According to r2SCAN, the Ca-Ni-Zn compound Ca3Ni4Zn4 (space group No. 217) has a bulk modulus of 78 GPa. According to r2SCAN+U, Mn3P2O8 (space group No. 14) has a gap slope with pressure of 7.0 meV/GPa, a calculated gap slope with log volume of -0.44 eV, a calculated least direct gap slope with log volume of -0.38 eV, a log moment slope with log volume of 0.02 and a hydrostatic bulk modulus of 62.6 GPa. At the r2SCAN level, the Au-Ga-Bi compound Au2GaBi (space group No. 12) shows a mean Bader charge (Au) of -0.63 e, a mean Bader charge (Ga) of 0.66 e and a mean Bader charge (Bi) of 0.59 e. According to r2SCAN+U, CuMnAm2O6 (copper manganese americium oxide) (space group No. 14) has a net moment of 1.40 μB per atom. At the r2SCAN+rVV10 shifted to the HSE06 gap level, C16H19NO2 (space group No. 4) shows a refractive index at 589 nm (nearly perpendicular to the ab plane) of 1.63, a refractive index at 589 nm (along b) of 1.72 and a refractive index at 589 nm (at 6° from a) of 1.79. At the r2SCAN level, LaPtCrO6 (lanthanum platinum chromium oxide) (space group No. 163) shows an electron density of states mass of 5.8 m_e, an effective density of conduction states at 300 K of 3.5e+20 per cm³, a distance to the next conduction band of its spin of 0.00 eV, a hole mass of 5.1 m_e, a hole density of states mass of 7.2 m_e and an effective density of valence states at 300 K of 4.9e+20 per cm³. At the r2SCAN level, TiBaPoO6 (space group No. 163) shows a mean electron mass of 0.77 electron masses. According to r2SCAN shifted to the HSE06 gap, LaSbO3 (space group No. 160) has a refractive index at 589 nm (across c) of 1.95 and a refractive index at 589 nm (along c) of 1.90. According to HSE06, ZrNa2Si4O11 (space group No. 15) has a calculated least direct gap of 6.51 eV and a calculated band gap with spin-orbit coupling of 6.42 eV. According to HSE06, CuS3I (space group P1) has a calculated least direct gap of 2.65 eV, a calculated band gap with spin-orbit coupling of 2.25 eV and a calculated least direct gap with spin-orbit coupling of 2.55 eV. According to r2SCAN, the Ni-Au-Zn compound NiAu2Zn4 (space group No. 139) has an interband ε2 (3 eV) of 6.6 and an interband ε2 (5 eV) of 5.5. According to r2SCAN, SrH2BrF8 (space group No. 2) has a nearest neighbours (H–F) of 1.09 Å, a nearest neighbours (Br–F) of 1.84 Å and a nearest neighbours (Sr–F) of 2.45 Å.